Simulation summary

Q: What does DFT-r2SCAN give for LuMg2 (space group Fd-3m, cubic)?
A: The volume is 24.7 Å³ per atom.

Q: What does DFT-r2SCAN give for Ta4GaC3 (space group P63/mmc) (no spin)?
A: The volume is 12.7 Å³ per atom.